MoVC in No. 122, using the TiVC cell parameters
functional: HSE
density of states within about 0.4 eV of the Fermi energy: 0.527 states/eV per atom

Si5GeP8 in No. 166
functional: WC
density of states within about 0.4 eV of the Fermi energy: 0.379 states/eV per atom
Ge3P4–Si3P4 mixing energy (Fd-3m endmembers as reference): 11.46 meV per atom

LaLuZrGa2 in No. 22
functional: r²SCAN
density of states within about 0.4 eV of the Fermi energy: 0.962 states/eV per atom
highest phonon frequency at q = 0 for the cell used in the calculation: 212.4 cm^-1
LaLu2Ga2–LaZr2Ga2 mixing energy (I4/mmm endmembers as reference): 37.43 meV per atom

TiAuAl in No. 63
functional: PBEsol+SOC
density of states within about 0.4 eV of the Fermi energy: 0.861 states/eV per atom

CrWMo2Pt8 in I4/mmm
functional: DFT-LDA
density of states within about 0.4 eV of the Fermi energy: 0.793 states/eV per atom
spin polarization near EF: 2.69 %
largest atomic spin magnetic moment: 0.808 μ_B

CuAgBr2Cl2 in No. 5
functional: DFT-LDA
remark: not the ground state
density of states within about 0.4 eV of the Fermi energy: 0.819 states/eV per atom
largest atomic spin magnetic moment: 0.000 μ_B

Nb2Ni4Al3Ge3 in I4/mmm, at 20 GPa
functional: HISS
density of states within about 0.4 eV of the Fermi energy: 0.180 states/eV per atom

Ti8NbVCo2 in No. 139, under biaxial strain of +3% in the (001) plane
functional: optB88-vdW
density of states within about 0.4 eV of the Fermi energy: 1.593 states/eV per atom